Simulation summary

W(110) (clean surface), isopropoxodimethylaluminium adsorbed on a full inhibitor layer of butanethiol (bound by BuSH → C4H9* + S* + ½ H2; 2.7 per nm²), in-plane cell area 1.48 nm² | r2SCAN+rVV10 (remark: not checked against measurements) | molecular adsorption energy (negative if bound): -0.75 eV
Cu(111) (clean surface), tetrakis(dimethylamido)hafnium adsorbed on a full inhibitor layer of hexafluoroacetylacetone (enol) (bound by Hhfac → C5HO2F6* + ½ H2; 2.7 per nm²), less one molecule per cell,, in-plane cell area 1.48 nm² | r2SCAN+rVV10 (remark: not checked against measurements; the inhibitors move aside, over an unknown barrier) | molecular adsorption energy (negative if bound): -1.17 eV
β-Si3N4(0001) with mixed OH/NH termination (6.0 and 6.0 groups per nm², respectively), (2,4-dimethylpentadienyl)(ethylcyclopentadienyl)ruthenium adsorbed, in-plane cell area 1.50 nm² | r2SCAN+rVV10 (remark: not checked against measurements; the slab has a lower form) | molecular adsorption energy (negative if bound): -1.01 eV
Co(0001) (clean surface), tetrakis(dimethylamido)hafnium adsorbed on a full inhibitor layer of 3-hexyne (bound by hexyne → C6H9* + ½ H2; 3.4 per nm²), in-plane cell area 1.47 nm² | rev-vdW-DF2//r2SCAN+rVV10 (remark: not checked against measurements) | molecular adsorption energy (negative if bound): -0.65 eV